We ran r²SCAN+rVV10 on a surface N atom (bonded to 2 H and Si, and to Hf of the adsorbate; donating an H bond to N; level with the adsorbate-free surface's top heavy atom) beside intact adsorbed Hf(OMe)4 on NH$_2$- and NH-covered beta-phase Si$_3$N$_4$(0001) (6.0 and 6.0 per nm², respectively) (adsorbed at a surface density of 0.67 × 10¹⁴ per cm²) and found that its shortest bond length N-H is 1.02 Å, its longest bond length N-H is 1.03 Å, its bond length N-Si is 1.77 Å, its bond length N-Hf (to the adsorbate) is 2.34 Å and its hydrogen-bond length from H to its acceptor (donated to N) is 2.03 Å.
We ran r²SCAN+rVV10 on an N atom (in C2H8N, which has no bond to the surface; bonded to 2 H and 2 C; donating 2 H bonds to O) of reacted HNMe2 (turned into C2H8N (with H from the slab, with no bond to the surface)) on amorphous SiO2 with 4.1 OH per nm² (coverage 0.69 per nm²) (remark: one small patch, and a learned potential made the glass; the surface is metastable, as it has a lower form; other products may be lower) and found that its shortest bond length N-H is 1.02 Å, its longest bond length N-H is 1.16 Å, its bond length N-C is 1.47 Å, its shortest hydrogen-bond length from H to its acceptor (donated to O) is 1.33 Å and its height above the adsorbate-free surface's top heavy atom is 0.2 Å.
We ran r²SCAN+rVV10 on an N atom (in AlClH2N; bonded to 2 H and Al; accepting 2 H bonds from N, donating an H bond to N) of the adsorbed product of the step N-AlMeCl* + NH3 → N-AlCl(NH2)* + CH4 (earlier: AlMe2Cl monomer binds at N-H and loses Me as CH4) on AlN(10-10) surface with every topmost Al capped by one NH$_2$ and every topmost N by one H (adsorbed at a surface density of 1.08 × 10¹⁴ per cm²) (remark: the product may have lower forms) and found that its shortest bond length N-H is 1.01 Å, its longest bond length N-H is 1.02 Å, its bond length N-Al is 1.81 Å, its shortest hydrogen-bond length from H to its acceptor (accepted from N) is 2.14 Å, its hydrogen-bond length from H to its acceptor (donated to N) is 2.19 Å and its height above the adsorbate-free surface's top heavy atom is 0.9 Å.
We ran r²SCAN+rVV10 on an N atom (bonded to 2 H and C, and to Hf of the surface; donating an H bond to O) of intact adsorbed aniline on HfO$_2$ (amorphous, 6.7 surface OH per nm²) (adsorbed at a surface density of 0.84 × 10¹⁴ per cm²) (remark: one small patch, and a learned potential made the glass) and found that its shortest bond length N-H is 1.01 Å, its longest bond length N-H is 1.03 Å, its bond length N-C is 1.42 Å, its bond length N-Hf (to the surface) is 2.46 Å, its hydrogen-bond length from H to its acceptor (donated to O) is 1.86 Å and its height above the adsorbate-free surface's top heavy atom is -0.8 Å.